Simulation summary

Ti- and O-deficient SrTiO3 perovskite (1 V_Ti and 2 V_O in 4 formula units) (most favorable arrangement found, cell and ions relaxed, space group P1, referred to pseudo-cubic axes a ≤ b ≤ c) was studied in r²SCAN+rVV10 (remark: not checked against measurements; functionals disagree on whether it's polar; the cell is polar, so this may be a frozen ferroelectric's response; omits the quantum motion that keeps real SrTiO3 non-polar; includes local shifts around the defects), where its P_ion (formal charges) equals 16.2 μC/cm2.
Within r²SCAN+rVV10, a SrTiO3–CaHfO3 perovskite superlattice with (110) orientation (1 and 1 cation planes in turn, stress-free, space group Ccc2, pseudocubic axes a ≤ b) (remark: not checked against measurements; the cell is polar, so this may be a frozen ferroelectric's response; omits the quantum motion that keeps real SrTiO3 non-polar) is found to have a P_ion (formal charges) of 25.1 μC/cm2.
Within r²SCAN+rVV10, a (100) superlattice of rutile TiO2 and ZrO2 (1 and 3 cation planes in turn, stress-free, space group P2, the ideal rutile cell's axes) (remark: not checked against measurements; the cell is polar, so this may be a frozen ferroelectric's response; undoped rutile TiO2 comes out much too soft) is found to have a P_ion (formal charges) of 13.6 μC/cm2.
Within LDA, rutile TiO2 with 1 Ti replaced by Be and 1 oxygen vacancy in a supercell of 16 formula units (energetically most favorable arrangement found, stress-free (P1), referred to the ideal rutile cell with a ≤ b) (remark: not checked against measurements; the rutile cell is partly reconstructed; the rutile cell can't hold a distortion that may lower it; the cell is polar, so this may be a frozen ferroelectric's response; undoped rutile TiO2 comes out much too soft; includes local shifts around the defects) is found to have a P_ion (formal charges) of 11.7 μC/cm2.
a rutile TiO2 supercell (8 formula units) with 1 Sn substituting for Ti ((110) film coherently strained to RuO2, space group C2/m, ideal rutile axes with a ≤ b) was studied in LDA (remark: not checked against measurements; functionals disagree on whether it's polar; undoped rutile TiO2 comes out much too soft; includes local shifts around the defects), where its P_ion (formal charges) equals 0.0 μC/cm2.
Within PBEsol, rutile-structured TiO2 ((100) film strained 50% of the way to the lattice of RuO2, space group Pnn2, the ideal rutile cell's axes) (remark: not checked against measurements; functionals disagree on how polar it is; the cell is polar, so this may be a frozen ferroelectric's response; undoped rutile TiO2 comes out much too soft) is found to have a P_ion (formal charges) of 23.3 μC/cm2.
Sr-deficient perovskite SrTiO3 with 1 Sr-site vacancy and 2 Sr-site La per 4 f.u. (lowest arrangement found, stress-free, space group Amm2, pseudocubic axes a ≤ b ≤ c) was studied in PBEsol (remark: not checked against measurements; the cell is polar, so this may be a frozen ferroelectric's response; omits the quantum motion that keeps real SrTiO3 non-polar; includes local shifts around the defects), where its P_ion (formal charges) equals 8.9 μC/cm2.
a coherent rutile TiO2/SnO2 multilayer with periodic (101) stacking (alternating 1 and 1 cation planes, zero stress, space group Pc, ideal rutile axes) was studied in PBEsol (remark: not checked against measurements; the cell is polar, so this may be a frozen ferroelectric's response; undoped rutile TiO2 comes out much too soft), where its P_ion (formal charges) equals 13.5 μC/cm2.
Within LDA, rutile TiO2 with 2 Al for Ti and 1 O vacancy in 16 formula units (lowest arrangement found, (100) film at +2% biaxial strain, space group P1, the ideal rutile cell's axes) (remark: not checked against measurements; the rutile cell can't hold a distortion that may lower it; the cell is polar, so this may be a frozen ferroelectric's response; undoped rutile TiO2 comes out much too soft; includes local shifts around the defects) is found to have a P_ion (formal charges) of 12.6 μC/cm2.
Ba-substituted perovskite SrTiO3 (3 Ba on Sr sites per 4 formula units) (lowest arrangement found, (111) film at +2% biaxial strain, space group Pm, pseudocubic axes a ≤ b ≤ c) was studied in PBEsol (remark: not checked against measurements; for one orientation of the dopants; the cell is polar, so this may be a frozen ferroelectric's response; omits the quantum motion that keeps real SrTiO3 non-polar; includes local shifts around the defects), where its P_ion (formal charges) equals 28.3 μC/cm2.
Zr-substituted perovskite SrTiO3 (1 Zr on Ti sites per 4 formula units) (P1 phase, (110) film, biaxial strain of +2%, a ≤ b in pseudocubic notation) was studied in LDA (remark: not checked against measurements; for one orientation of the dopants; the cell is polar, so this may be a frozen ferroelectric's response; omits the quantum motion that keeps real SrTiO3 non-polar; includes local shifts around the defects), where its P_ion (formal charges) equals 14.6 μC/cm2.
CaTiO3 (perovskite, 8 f.u.) with 1 Mg-for-Ti and 2 Ta-for-Ti substitutions (most favorable arrangement found, cell and ions relaxed, space group P1, referred to pseudo-cubic axes a ≤ b ≤ c) was studied in r²SCAN+rVV10 (remark: not checked against measurements; the cell is polar, so this may be a frozen ferroelectric's response; includes local shifts around the defects), where its P_ion (formal charges) equals 4.6 μC/cm2.
Zr-substituted perovskite SrTiO3 (5 Zr on Ti sites per 8 formula units) (space group P1, single quasi-random configuration, relaxed stress-free cell, referred to pseudocubic axes a ≤ b ≤ c) was studied in PBEsol (remark: not checked against measurements; the cell is polar, so this may be a frozen ferroelectric's response; omits the quantum motion that keeps real SrTiO3 non-polar; includes local shifts around the defects), where its P_ion (formal charges) equals 8.8 μC/cm2.
rutile TiO2 with 1 Ti replaced by Mg and 2 interstitial hydrogen in a supercell of 16 formula units (lowest-energy configuration found, zero stress, space group P-1, axes of the ideal rutile cell with a ≤ b) was studied in r²SCAN+rVV10 (remark: not checked against measurements; the rutile cell can't hold a distortion that may lower it; functionals disagree on whether it's polar; undoped rutile TiO2 comes out much too soft; includes local shifts around the defects), where its P_ion (formal charges) equals 0.0 μC/cm2.
Within r²SCAN+rVV10, perovskite SrTiO3 with 1 Zr for Ti in 4 formula units ((001) film clamped to the lattice of LaNiO3, space group P4, pseudocubic axes a ≤ b) (remark: not checked against measurements; for one orientation of the dopants; the cell is polar, so this may be a frozen ferroelectric's response; omits the quantum motion that keeps real SrTiO3 non-polar; includes local shifts around the defects) is found to have a P_ion (formal charges) of 15.9 μC/cm2.
rutile TiO2 with 1 Sc for Ti and 1 interstitial Li in 8 formula units (lowest arrangement found, stress-free, space group P1, the ideal rutile cell's axes a ≤ b) was studied in PBEsol (remark: not checked against measurements; functionals disagree on whether it's polar; the cell is polar, so this may be a frozen ferroelectric's response; undoped rutile TiO2 comes out much too soft; includes local shifts around the defects), where its P_ion (formal charges) equals 6.7 μC/cm2.
a CaTiO3-based perovskite alloy with 2 La on the Ca sublattice and 2 Sc on the Ti sublattice per 8 formula units (space group P1, single quasi-random configuration, relaxed stress-free cell, referred to pseudocubic axes a ≤ b ≤ c) was studied in PBEsol (remark: not checked against measurements; the perovskite cell's tilts and polarity may come from its cation order; functionals disagree on how polar it is; the cell is polar, so this may be a frozen ferroelectric's response; includes local shifts around the defects), where its P_ion (formal charges) equals 8.5 μC/cm2.
Within PBEsol, a rutile TiO2 supercell (8 formula units) with 1 Ge substituting for Ti (coherent (110) epitaxy on MoO2, film symmetry Cm, indexed on the ideal rutile cell with a ≤ b) (remark: not checked against measurements; for one orientation of the dopants; the cell is polar, so this may be a frozen ferroelectric's response; undoped rutile TiO2 comes out much too soft; includes local shifts around the defects) is found to have a P_ion (formal charges) of 1.3 μC/cm2.
anatase-type TiO2 with Ti-site co-doping by 1 B and 1 Ta per 8 formula units (energetically preferred among sampled configurations, mechanically free, P1 structure, axes a ≤ b of the anatase parent cell) was studied in PBEsol (remark: not checked against measurements; the cell is polar, so this may be a frozen ferroelectric's response; includes local shifts around the defects), where its P_ion (formal charges) equals 21.1 μC/cm2.
Within r²SCAN+rVV10, rutile TiO2 with 2 Ti replaced by Er and 1 oxygen vacancy in a supercell of 12 formula units (most stable configuration found, fully relaxed, Pm symmetry, ideal rutile axes, a ≤ b) (remark: not checked against measurements; the rutile cell can't hold a distortion that may lower it; functionals disagree on whether it's polar; the cell is polar, so this may be a frozen ferroelectric's response; its symmetry isn't settled; undoped rutile TiO2 comes out much too soft; includes local shifts around the defects) is found to have a P_ion (formal charges) of 8.3 μC/cm2.
Within r²SCAN+rVV10, a coherent rutile TiO2/HfO2 multilayer with periodic (100) stacking (P2 structure, 5/1 cation layers per period, no external stress, axes as in undistorted rutile) (remark: not checked against measurements; the rutile cell can't hold a distortion that may lower it; functionals disagree on whether it's polar; the cell is polar, so this may be a frozen ferroelectric's response; undoped rutile TiO2 comes out much too soft) is found to have a P_ion (formal charges) of 9.7 μC/cm2.
Within r²SCAN+rVV10, perovskite SrTiO3 with 1 Nb for Ti and 1 N for O in 4 formula units (lowest arrangement found, stress-free, space group P4, pseudocubic axes a ≤ b ≤ c) (remark: not checked against measurements; functionals disagree on whether it's polar; the cell is polar, so this may be a frozen ferroelectric's response; omits the quantum motion that keeps real SrTiO3 non-polar; includes local shifts around the defects) is found to have a P_ion (formal charges) of 20.6 μC/cm2.
rutile TiO2 with 2 Al for Ti and 1 O vacancy in 16 formula units (lowest arrangement found, (101) film strained 50% of the way to the lattice of SnO2, space group P1, the ideal rutile cell's axes) was studied in PBEsol (remark: not checked against measurements; the rutile cell can't hold a distortion that may lower it; for one orientation of the dopants; the cell is polar, so this may be a frozen ferroelectric's response; undoped rutile TiO2 comes out much too soft; includes local shifts around the defects), where its P_ion (formal charges) equals 11.2 μC/cm2.
Within PBEsol, rutile TiO2 with 2 Ti replaced by B and 1 oxygen vacancy in a supercell of 16 formula units (energetically most favorable arrangement found, stress-free (P1), referred to the ideal rutile cell with a ≤ b) (remark: not checked against measurements; the cell is polar, so this may be a frozen ferroelectric's response; undoped rutile TiO2 comes out much too soft; includes local shifts around the defects) is found to have a P_ion (formal charges) of 27.1 μC/cm2.